First-principles data

DFT (r2SCAN) run on Li8PtO6(2-1-13) surface (#148), outermost layer Li, subsurface Li, Li and O finished: empty surface states below conduction bottom = 1.75 eV, tensile surface stress averaged over directions = 1.4 N/m
r²SCAN+rVV10 run on CaBiS2F(100) surface (#129), outermost layer CaBiS2F, subsurface CaBiS2F finished: empty surface states below conduction bottom = 0.35 eV, tensile surface stress averaged over directions = 0.4 N/m